Simulation summary

At the r²SCAN level, SiC (silicon carbide) in P3m1 (under +1.5% shear between [11-20] and [0001]) shows a directionally averaged hole effective mass (harmonic mean) of 0.597 m_0, a median of the energy distribution of optical transitions of 8.001 eV, a strain energy per atom of 1.264 meV per atom and a shearing stress (τ) of 2.616 GPa. Experimentally, unstrained SiC (4H, P63mc) has a hole mass of 1 m_e (300 K).
According to PBEsol, PbTi2GeO6 in Fm-3m (at 8 GPa) has a volume of 11.3 Å³/atom.